- MoOI₂* → MoOI* + I* on Mo(110) already carrying 10.7 × 10¹⁴ O adatoms/cm², lateral cell area: 1.12 nm²: harmonic transition-state theory on optB88-vdW//rev-vdW-DF2 (remark: the same calculation in rev-vdW-DF2 missed its lab check on clean surfaces' barriers; the layer rearranges into a higher form than its reference, and a lower one may exist; the layer has a lower arrangement that the search missed; the barrier may be too high, as the path starts above the reactants' lowest state; no saddle, and the path may rise further) log₁₀(k_−1/s⁻¹), reverse step, per site with θ = 1 for each reacting adsorbate, T = 300 °C -8.2
- SiClN(CH₃)₂* → N(CH₃)₂* + SiCl* on Si-terminated tetragonal MoSi₂(112): harmonic transition-state theory on r2SCAN+rVV10//rev-vdW-DF2 (remark: the same calculation in rev-vdW-DF2 missed its lab check on barriers; the surface itself rearranges) log₁₀(k_−1/s⁻¹), reverse step, per site with θ = 1 for each reacting adsorbate, T = 300 °C 10.0